Simulation summary

Mo (Im-3m), cleavage fracture on a (100) plane decorated with Ca_Mo substitutional defects, 1 Ca per 4 primitive in-plane unit cells (planar density 2.52 × 10¹⁴ cm⁻²), electrically neutral cell, fracture plane between layers initially 1.58 Å apart by r²SCAN (remark: r2SCAN probably overstates the clean faces' magnetism) => max. atomic magnetic moment (rigid opening displacement δ = 2.2 Å) 1.01 μB, largest local moment μ_max in the unrelaxed, widely separated halves 1.27 μB
Ru (P63/mmc), unsupported 0.68-nm-thick nanosheet with (11-20) faces, made, slab of 5 atomic layers, ordered N adlayer (5 atoms/nm²) on the top surface by PBEsol on rescaled r²SCAN geometries (remark: functionals differ widely on its moments) => maximum atomic magnetic moment 0.00 μB
Al3Ti (I4/mmm), unsupported 2.97-nm-thick nanosheet with (112) faces, made, D0₂₂ structure, 13 atomic layers by r²SCAN (remark: magnetic here, unlike the bulk, perhaps spuriously; functionals differ widely on its moments) => maximum atomic magnetic moment 0.54 μB, minimum local magnetic moment (negative if antiparallel to the largest) -0.03 μB, net magnetic moment per 52-atom cell (sum of atomic moments) 1.00 μB